Formula, Functional, Remark, Computed excess of the smallest direct bandgap over the fundamental bandgap at the DD-RSH-CAM level [eV]
Hf2Nd2O7 pyrochlore, DD-RSH-CAM, 4f levels left out, 0.04